Simulation summary

Interstitial Ba in Ba4Sb6O19 [I23] (in the growth that favours it most) was studied in r2SCAN with HSE06 band edges (remark: further charges may be stable), where its E_f(q = +2, EF = E_VBM) equals -2.55 eV. RbHg2InCl8 [P-1] was studied in r2SCAN+rVV10, where its Vzz at the Hg nucleus equals -45.8 ×10²¹ V/m² and its electric field gradient asymmetry η at the mercury nucleus equals 0.32.